Calculated properties

At the optB88-vdW//rev-vdW-DF2 level, CH3CHCHC adsorbed on Ru(0001) (remark: the same calculation in rev-vdW-DF2 missed its lab check) shows a ΔE_form (ref. CH₄(g) and H₂(g)) of 2.77 eV.

At the HSE06 level, O_i near the a-SiO₂/a-InGaZnO₄ interface (2.9 Å into the amorphous InGaZnO4 from interface 2, bonded to 2 O + 1 Zn at charge +2, bonded to 1 In + 1 Si + 2 Zn at charge -2, Fermi level at the VBM of amorphous InGaZnO4, against O2 molecules) (remark: one site in one model; not checked against measurements) shows a defect formation energy E_f for q = +2 of -1.04 eV and a defect formation energy E_f for q = 0 of 0.85 eV.